According to MACE-MPA-0 (machine-learned potential), cubic AgCoZnGa (F-43m) has a Voigt–Reuss–Hill shear modulus of 20.98 GPa, an aggregate Young's modulus Y (VRH) of 59.35 GPa, a stiffness matrix element C11 of 122.7 GPa, a stiffness matrix element C12 of 111.6 GPa, a stiffness matrix element C44 of 46.71 GPa and a νH of 0.414.
At the DFT-PBEsol level, trigonal AlIn3O4F4 (P3m1) shows a Voigt–Reuss–Hill shear modulus of 34.51 GPa, an aggregate Young's modulus Y (VRH) of 94.31 GPa, a highest zone-center phonon frequency of the computed cell of 672.6 cm-1, a νH of 0.367, a vL (polycrystal) of 5.756 km s⁻¹ and a polycrystalline transverse sound velocity of 2.642 km s⁻¹.
At the PET-MAD-S 1.6 (machine-learned potential) level, tetragonal BaLu3 (P4/mmm) shows a Voigt–Reuss–Hill shear modulus of 13.99 GPa, an aggregate Young's modulus Y (VRH) of 36.34 GPa, a stiffness matrix element C11 of 55.65 GPa, a stiffness matrix element C12 of 3.58 GPa, a stiffness matrix element C13 of 28.56 GPa and a stiffness matrix element C33 of 43.36 GPa.
At the DFT-PBEsol level, tetragonal KBaSeI (P4/mmm) shows a Voigt–Reuss–Hill shear modulus of 13.74 GPa, an aggregate Young's modulus Y (VRH) of 34.98 GPa, a stiffness matrix element C11 of 50.22 GPa, a stiffness matrix element C12 of 28.26 GPa and a stiffness matrix element C13 of 6.25 GPa.
According to SevenNet-l3i5 (machine-learned potential), tetragonal Ti2PdIn (P4/mmm) has a Voigt–Reuss–Hill shear modulus of 29.14 GPa, an aggregate Young's modulus Y (VRH) of 81.20 GPa, a stiffness matrix element C11 of 142.3 GPa, a stiffness matrix element C12 of 120.2 GPa, a stiffness matrix element C13 of 115.6 GPa and a stiffness matrix element C33 of 152.7 GPa.
At the PET-OMat-S (machine-learned potential) level, rhombohedral SrAl2Zn2Ga2 (R-3m) shows a Voigt–Reuss–Hill shear modulus of 15.05 GPa, an aggregate Young's modulus Y (VRH) of 40.44 GPa, a stiffness matrix element C11 of 77.68 GPa, a stiffness matrix element C12 of 48.52 GPa, a stiffness matrix element C13 of 18.17 GPa and a stiffness matrix element C33 of 69.80 GPa.
According to MACE-MPA-0 (machine-learned potential), rhombohedral YAl3O6 (R-3) has a Voigt–Reuss–Hill shear modulus of 99.85 GPa, an aggregate Young's modulus Y (VRH) of 251.5 GPa, a stiffness matrix element C11 of 384.1 GPa, a stiffness matrix element C12 of 127.2 GPa, a stiffness matrix element C13 of 66.42 GPa and a stiffness matrix element C33 of 304.2 GPa.
According to PET-OMat-S (machine-learned potential), rhombohedral Zn3InSnSe2 (R-3m) has a Voigt–Reuss–Hill shear modulus of 12.70 GPa, an aggregate Young's modulus Y (VRH) of 35.11 GPa, a stiffness matrix element C11 of 58.55 GPa, a stiffness matrix element C12 of 40.10 GPa, a stiffness matrix element C13 of 39.57 GPa and a stiffness matrix element C33 of 107.1 GPa.
At the SevenNet-0 (machine-learned potential) level, orthorhombic FeGa2 (Fddd) shows a Voigt–Reuss–Hill shear modulus of 30.75 GPa, an aggregate Young's modulus Y (VRH) of 84.87 GPa, a highest zone-center phonon frequency of the computed cell of 231.9 cm-1, a νH of 0.380, a vL (polycrystal) of 4.428 km s⁻¹ and a polycrystalline transverse sound velocity of 1.949 km s⁻¹.
At the PET-OMat-S+D3(BJ) (machine-learned potential) level, tetragonal AgMn2GaSe4 (I-42m) (remark: not the ground state) shows a Voigt–Reuss–Hill shear modulus of 13.90 GPa, an aggregate Young's modulus Y (VRH) of 38.53 GPa, a stiffness matrix element C11 of 70.13 GPa, a stiffness matrix element C12 of 53.16 GPa, a stiffness matrix element C13 of 50.65 GPa and a stiffness matrix element C33 of 60.61 GPa.
At the SevenNet-0 (machine-learned potential) level, NaAsCO (R-3) shows a Voigt–Reuss–Hill shear modulus of 7.53 GPa, an aggregate Young's modulus Y (VRH) of 20.08 GPa, a stiffness matrix element C11 of 32.51 GPa, a stiffness matrix element C12 of 18.83 GPa, a stiffness matrix element C13 of 12.15 GPa and a stiffness matrix element C33 of 30.78 GPa.
According to GFN1-xTB (tight binding), Pb4CdTeSe4 (I4/m) has a Voigt–Reuss–Hill shear modulus of 27.13 GPa, an aggregate Young's modulus Y (VRH) of 69.82 GPa, a stiffness matrix element C11 of 104.3 GPa, a stiffness matrix element C12 of 0.83 GPa, a stiffness matrix element C13 of 26.76 GPa and a stiffness matrix element C33 of 220.1 GPa.
At the PET-OMat-S (machine-learned potential) level, monoclinic CsBeCl3 (C2/m) shows a Voigt–Reuss–Hill shear modulus of 3.97 GPa, an aggregate Young's modulus Y (VRH) of 10.37 GPa, a νH of 0.305, a vL (polycrystal) of 2.305 km s⁻¹, a polycrystalline transverse sound velocity of 1.220 km s⁻¹ and a θD^el of 129.4 K.
According to MACE-MPA-0 (machine-learned potential), MgGeSe3 (R-3) has a Voigt–Reuss–Hill shear modulus of 12.89 GPa, an aggregate Young's modulus Y (VRH) of 35.66 GPa, a stiffness matrix element C11 of 78.60 GPa, a stiffness matrix element C12 of 52.17 GPa, a stiffness matrix element C13 of 33.96 GPa and a stiffness matrix element C33 of 67.70 GPa.
According to PET-OMat-S (machine-learned potential), WRuAl2 (Amm2) has a Voigt–Reuss–Hill shear modulus of 30.82 GPa, an aggregate Young's modulus Y (VRH) of 87.44 GPa, a νH of 0.419, a vL (polycrystal) of 4.815 km s⁻¹, a polycrystalline transverse sound velocity of 1.801 km s⁻¹ and a θD^el of 247.8 K.
At the PET-OMAD-S (machine-learned potential) level, tetragonal CuNb2Sb3 (P-4m2) shows a Voigt–Reuss–Hill shear modulus of 69.76 GPa, an aggregate Young's modulus Y (VRH) of 176.6 GPa, a stiffness matrix element C11 of 179.0 GPa, a stiffness matrix element C12 of 112.1 GPa, a stiffness matrix element C13 of 80.70 GPa and a stiffness matrix element C33 of 226.1 GPa.
According to MACE-MPA-0 (machine-learned potential), Sr2HfAlO6 (Fm-3m) has a Voigt–Reuss–Hill shear modulus of 69.51 GPa, an aggregate Young's modulus Y (VRH) of 180.5 GPa, a stiffness matrix element C11 of 254.9 GPa, a stiffness matrix element C12 of 96.16 GPa, a stiffness matrix element C44 of 63.63 GPa and a νH of 0.298.
At the DFT-PBEsol level, monoclinic SrCu2SiSe2Te2 (C2) shows a Voigt–Reuss–Hill shear modulus of 17.68 GPa, an aggregate Young's modulus Y (VRH) of 45.25 GPa, a νH of 0.280, a vL (polycrystal) of 3.245 km s⁻¹ and a polycrystalline transverse sound velocity of 1.794 km s⁻¹.
At the PET-OMAD-S (machine-learned potential) level, tetragonal CaCuBN (P4/nmm) shows a Voigt–Reuss–Hill shear modulus of 57.00 GPa, an aggregate Young's modulus Y (VRH) of 147.5 GPa, a stiffness matrix element C11 of 169.8 GPa, a stiffness matrix element C12 of 110.4 GPa, a stiffness matrix element C13 of 75.26 GPa and a stiffness matrix element C33 of 212.5 GPa.
At the MACE-MPA-0 (machine-learned potential) level, Hf2RhAg3 (P4mm) shows a Voigt–Reuss–Hill shear modulus of 31.78 GPa, an aggregate Young's modulus Y (VRH) of 87.88 GPa, a stiffness matrix element C11 of 136.3 GPa, a stiffness matrix element C12 of 129.0 GPa, a stiffness matrix element C13 of 102.2 GPa and a stiffness matrix element C33 of 183.7 GPa.
At the DFT-PBEsol level, FrAlO2 (Fd-3m) shows a Voigt–Reuss–Hill shear modulus of 48.67 GPa, an aggregate Young's modulus Y (VRH) of 125.3 GPa, a νH of 0.288, a vL (polycrystal) of 4.881 km s⁻¹ and a polycrystalline transverse sound velocity of 2.665 km s⁻¹.
According to MACE-MPA-0 (machine-learned potential), rhombohedral LuGaAl2O6 (R3m) has a Voigt–Reuss–Hill shear modulus of 84.47 GPa, an aggregate Young's modulus Y (VRH) of 221.3 GPa, a stiffness matrix element C11 of 299.3 GPa, a stiffness matrix element C12 of 183.5 GPa, a stiffness matrix element C13 of 120.0 GPa and a stiffness matrix element C33 of 306.2 GPa.
According to MACE-MPA-0 (machine-learned potential), orthorhombic Ag2HgSiS4 (Pmn2_1) has a Voigt–Reuss–Hill shear modulus of 14.23 GPa, an aggregate Young's modulus Y (VRH) of 38.99 GPa, a νH of 0.370, a vL (polycrystal) of 3.666 km s⁻¹, a polycrystalline transverse sound velocity of 1.666 km s⁻¹ and a θD^el of 196.1 K.
According to PET-OMat-S (machine-learned potential), orthorhombic BaAgSn (Imm2) has a Voigt–Reuss–Hill shear modulus of 20.32 GPa, an aggregate Young's modulus Y (VRH) of 51.23 GPa, a νH of 0.261, a vL (polycrystal) of 3.110 km s⁻¹, a polycrystalline transverse sound velocity of 1.770 km s⁻¹ and a θD^el of 186.3 K.